Computed values

With RPBE, we obtain for Mo migration in bulk Ir (remark: the same calculation in r2SCAN missed its lab check) an activation energy of diffusion, Ea, with any defect formation energy included of 4.38 eV.
With RPBE, we obtain for In diffusion along the (11-21)[1-100] symmetric tilt grain boundary in hcp Ru (remark: the same calculation in r2SCAN missed its lab check) a Q along [1-100] (formation + migration) of 2.97 eV, a Q along [11-2-6] (formation + migration) of 2.99 eV, a change in diffusion activation energy from bulk to boundary (direction of lowest activation energy) of -1.46 eV and an activation energy in the easiest direction minus the bulk value, plus the segregation energy of -1.97 eV.